First-principles data

- Fe₄HoP₂ (space group P4₂/mnm): DFT (r2SCAN) (remark: 4f moments left out) maximum on-site magnetic moment 2.68 Bohr magnetons, μ_0M_s 1.24 T, modulus of the electron spin polarization P(E_F) 64 %, E(lowest non-FM order) − E(FM) 43 meV per magnetic atom